Ni2O3 (P21/m) by r²SCAN+U => E_f -0.8 eV/atom; vs experiment: Ni2O3 (phase not stated): formation enthalpy -489.5 kJ/mol
tetragonal CrLaO4 (#141) by r²SCAN+U => E_f -2.8 eV/atom
cubic Be6N3P (#206) by r²SCAN => E_f -0.7 eV/atom
orthorhombic CsN2V (#64) by r²SCAN => E_f -0.9 eV/atom
rhombohedral In5S4Se2 (#166) by r²SCAN+rVV10 => E_f -0.6 eV/atom
monoclinic AsSb3Sn2Zn2 (#5) by r²SCAN+rVV10 => E_f -0.1 eV/atom
orthorhombic B2Zr (#65) by r²SCAN => E_f -1.0 eV/atom; vs experiment: B2Zr (P6/mmm): formation enthalpy -1.07 eV/atom (298 K)
rhombohedral Mn3Ni5O12 (#148) by r²SCAN+U => E_f -1.5 eV/atom